First-principles data

Calculations on oxygen on a monolayer of Re on Tc on Re(0001) at -2% strain with r2SCAN (our DFT code, free layers: 3, k points: 12, layers: 6) yield an O chemisorption energy at 1/4 ML of -3.68 eV and a work function change at 1/4 ML of 0.07 eV. With r2SCAN (our DFT code, free layers: 3, k points: 16, layers: 7), we obtain for oxygen on a monolayer of Rh on Ru on Rh(111) an O chemisorption energy at 1/4 ML of -1.92 eV and an incremental adsorption energy of O from 1/4 to 1/2 ML coverage of -1.37 eV. Calculations on boron diffusion along the Si²⁺-O-Si³⁺ bridge (site 19, bond angle 148°) in model B of the SiO2/Si(001) interface at a strain of +1.5% with PET-MAD (a learned potential) yield a hop reaction energy (E_FS − E_IS) of 0.720 eV. With r2SCAN (VASP, relaxed, k points: 4, spin orbit: False), we obtain for Sb for Si in plane 2 (site 1, with 4 Si as neighbours) at a contact of amorphous Pt0.50Si0.50 on Si, sample 4 a segregation energy relative to the bulk of -0.98 eV, an electron injection barrier shift of -0.376 eV and an extra volume due to the impurity atom of 7.98 Å3. Calculations on B for Si in plane 3 (site 2, with 4 Si as neighbours) at a contact of amorphous Ti0.50Si0.50 on Si, sample 16 with HSE06 + spin-orbit coupling yield a segregation energy relative to the bulk of -0.8 eV and an electron injection barrier shift of 0.347 eV. With r2SCAN (VASP, relaxed, arrangements: 3, force limit: 0.01), we obtain for the As diffusion step in oxygen-deficient amorphous SiO2 (one O vacancy, system charge +1, path Si³⁺→O→Si⁴⁺, across #4, Si-O-Si = 119°) a hop reaction energy (E_FS − E_IS) of 0.480 eV. Calculations on the carbon impurity occupying germanium site 5 in plane 2, surrounded by 3 Ge and 1 Si, at an amorphous Ti0.50(Si,Ge)0.50 contact on Si0.5Ge0.5 (wide sample 9) with a tunnelling model on r2SCAN (VASP, relaxed) yield a log10 of the specific contact resistance in Ω cm² of -8.76. With r2SCAN (VASP, on a learned potential's structure, cutoff ev: 600, mesh: 3), we obtain for Si hopping along O-Si⁴⁺-O at a Si(110)/SiO2 interface, model D (around 25: Si-O-Si 141° and 127°) at -0.1% strain a hop reaction energy (E_FS − E_IS) of 0.830 eV.